First-principles data

Compound, Symmetry, System, Theory, Remark, Result
silicon, -, "Li–Au defect pair (Liᵢ–Au_Si), net magnetization 3 μB (q = +1), 2 μB (q = 0)", DD-r2SCAN, the spin is unsure; such values missed their lab check, vertical emission energy if radiative (electron capture at charge +1) 0.80 eV; vertical photoionization energy (electron release from charge 0) 0.98 eV; vertical emission energy if radiative (hole capture at charge 0) 0.17 eV; vertical photoionization energy (hole release from charge +1) 0.34 eV
NbC, Fm-3m, "Pd migration by the vacancy mechanism, on C's site, paired with a vacancy of C", RPBE on r2SCAN geometries, not checked against measurements; the ideal crystal is unstable in this method; activation energies built on it missed their lab check, migration barrier (in all three dimensions) 2.82 eV; top of the highest hop in which the guest moves (above the lowest guest-vacancy pair) 2.35 eV
zinc blende silicon carbide, -, "P–B defect pair (P_Si–B_Si), 3C polytype, charge 0, Cs symmetry, local vibrational mode: the 2nd highest of 4, mostly of atoms other than the defect's P and B, in a phonon gap", HSE06 at r2SCAN's lattice, "its lab check passed, but had no case like this", harmonic wavenumber 723 cm-1
clean Co(0001), -, "ordered monolayer of the alkyne C8H6 (R-C≡CH → RCC* + ½ H2, R = phenyl), 3.17 molecules per square nanometre, with 1 in the computational cell", BEEF-vdW on rev-vdW-DF2 geometries, not checked against measurements; uncertain by about 0.2 μB, change in the ferromagnetic slab's spin moment on coating -1.4 μB per molecule